DFT results

Formula  Symmetry  Case  Method  Result
hexagonal Li3Sb  P63/mmc  +1.2% biaxial strain in the (0001) plane  DFT-LDA  energy relative to the unstrained cell 1.656 meV/atom; mean in-plane stress, positive in tension 1.169 GPa
Ga₄Ca₃Si₂  C2/m, monoclinic  [100] axis strained uniaxially by +2%  PET-MAD-S 1.6 (machine-learned potential)  energy relative to the unstrained cell 1.918 meV/atom; uniaxial stress, positive in tension 1.368 GPa
Cu₄SrBa₃O₈  Cm, monoclinic  under biaxial strain of +1% in the (010) plane  MACE-MPA-0 (machine-learned potential)  energy relative to the unstrained cell 1.642 meV/atom; mean in-plane stress, positive in tension 1.567 GPa
AlInO₃  R3c, rhombohedral  under biaxial strain of -3% in the (101̄0) plane  MACE-MPA-0+D3(BJ) (machine-learned potential)  energy relative to the unstrained cell 17.81 meV/atom; mean in-plane stress, positive in tension -9.438 GPa
InY₃S₆  Cmc2₁, orthorhombic  uniaxial ε_[100] = -2.25%, ε_⊥ = 0  r2SCAN meta-GGA  energy relative to the unstrained cell 5.486 meV/atom; uniaxial stress, positive in tension -3.262 GPa
Ag₂CoSc₃  P4/mmm, tetragonal  under biaxial strain of +1.5% in the (001) plane  PET-OMat-S (machine-learned potential)  energy relative to the unstrained cell 2.123 meV/atom; mean in-plane stress, positive in tension 1.253 GPa
AuW₃  Pm3̄n, cubic  [111] axis strained uniaxially by -1.6%  SevenNet-l3i5 (machine-learned potential)  energy relative to the unstrained cell 1.264 meV/atom; uniaxial stress, positive in tension -1.535 GPa
Ga₅Mn₂  P4/mbm, tetragonal  under biaxial strain of +3.6% in the (110) plane  MACE-MPA-0 (machine-learned potential)  energy relative to the unstrained cell 19.60 meV/atom; mean in-plane stress, positive in tension 5.230 GPa